{"formula": "CoGa3(NO2)4(NO3)16", "sg": "C2", "xc": "r2SCAN+rVV10", "enthalpy of formation [eV per atom]": -0.4}
{"formula": "monoclinic Y4Al2O9", "xc": "r2SCAN+rVV10", "enthalpy of formation [eV per atom]": -3.7}
{"formula": "ErTa7O19", "sg": "P-6c2", "xc": "DFT (r2SCAN)", "shear modulus of elasticity [GPa]": 60, "Young's modulus [GPa]": 163}
{"formula": "La2Rh3Al5", "sg": "Ibam", "case": "(021) surface", "xc": "DFT (r2SCAN)", "specific surface energy [J/m^2]": 1.4}
{"formula": "BaY2ZnO5", "sg": "Pnma", "xc": "r2SCAN+rVV10", "total magnetic moment per atom [μ_B/atom]": 0.0}
{"formula": "BaMg9In3", "sg": "C2/m", "xc": "DFT (r2SCAN)", "atomic volume [A^3/atom]": 25}
{"formula": "Ag16Cd7Ge8TcTe8Se24", "sg": "Cm", "xc": "DFT (r2SCAN)", "total magnetic moment per atom [μ_B/atom]": 0.0}
{"formula": "Hf3CuGa3", "sg": "C2/m", "xc": "DFT (r2SCAN)", "enthalpy of formation [eV per atom]": -0.5}
{"formula": "Ta11RuSi24", "sg": "C2", "xc": "DFT (r2SCAN)", "enthalpy of formation [eV per atom]": -0.4}
{"formula": "HfSi2O6 (111) surface", "sg": "C2/c", "xc": "DFT (r2SCAN)", "E_vac − E_VBM [eV]": 6.9}
{"formula": "La8Ti8Sb7PO48", "sg": "P312", "xc": "HSEsol", "atomic volume [A^3/atom]": 13}
{"formula": "BiScSe3", "sg": "Pnma", "xc": "DFT (r2SCAN)", "bulk modulus K [GPa]": 33}
{"formula": "CuZn2GaTe4", "sg": "I-4", "xc": "hybrid DFT (HSE06)", "calculated minimum direct energy gap [eV]": 1.54}
{"formula": "OsIn3 (221) surface", "sg": "P42/mnm", "xc": "r2SCAN+rVV10", "specific surface energy [J/m^2]": 1.4}
{"formula": "FeB-type hafnium monoboride (101) surface", "xc": "DFT (r2SCAN)", "Ead (intact CH4, r2SCAN) [eV]": -0.25}
{"formula": "Y3AlSe6 (110) surface", "sg": "Cmc21", "xc": "r2SCAN+rVV10", "E_vac − E_VBM [eV]": 5.8}